## cubic La4Os6O19 in I23
DFT-r2SCAN results
LSPR quality factor −ε′/ε″ (λ = 633 nm): 0.00
reflectivity R(λ = 633 nm): 16 %
average interband ε2 from 800 to 2500 nm: 8.2
spectrally averaged (700–1350 nm) volume-normalised absorption of a small nanosphere in water: 8.1 μm² per μm³
spectrally averaged (400–700 nm) volume-normalised absorption of a small nanosphere in water: 3.7 μm² per μm³